DFT results

transition-state theory on HSE06-D3(BJ)//r2SCAN+rVV10 run on amorphous HfO2 surface bearing 6.7 OH groups per nm², reaction O-H* + Hf(OiPr)4 → O-Hf(OiPr)3* + iPrOH (Hf(OiPr)4 = tetraisopropoxohafnium) at a full inhibitor layer of aniline (bound by aniline + OH* → C6H6N* + H2O; 4.2 per nm²), less one molecule per cell,, 1.19 nm² cell, gas at 10 Pa (remark: not checked against measurements; a surface atom is drawn up, over an unknown barrier; crowded by its periodic images; from a constrained structure, not a true saddle; one patch of a glass that a learned potential made; the true top may be higher; with estimated vibrations) finished: log10(net TOF / s⁻¹) at 150 °C, without competing reactions = -6.0, log10(net TOF / s⁻¹) at 250 °C, without competing reactions = -6.2, log10(net TOF / s⁻¹) at 350 °C, without competing reactions = -6.3
r2SCAN+rVV10 run on amorphous SiO2 with 4.1 OH per nm², reaction [C6H5O]* + MoO2Cl2 → Cl* + [C6H5O]MoO2Cl at a full inhibitor layer of phenol (bound by phenol + OH* → C6H5O* + H2O; 4.1 per nm²), 1.45 nm² cell (remark: not checked against measurements; one patch of a glass that a learned potential made; the slab has a lower form) finished: ΔE_TS (vs. separated reactants) = 1.54 eV, reaction barrier from the adsorbed state = 2.03 eV, reaction energy to the adsorbed products, relative to the separated reactants = 0.47 eV, reaction energy from the separated reactants to the separated products = 1.18 eV
optB88-vdW//r2SCAN+rVV10 run on Ru (0001), bare, reaction imidazole → N2C3H3* + H* (by N-H scission), 1.01 nm² cell (remark: not checked against measurements) finished: reaction energy to the adsorbed products, relative to the separated reactants = -1.83 eV
r2SCAN+rVV10 run on O-terminated TiN(111) with 1 ML O on the sites of the next N layer and H on 1/3 of the O atoms, (1-ethyl-1,4-cyclohexadiene)(ethylbenzene)ruthenium adsorbed, 0.93 nm² cell (remark: not checked against measurements; crowded by its periodic images) finished: energy change on adsorption of the intact molecule (negative if bound) = -1.40 eV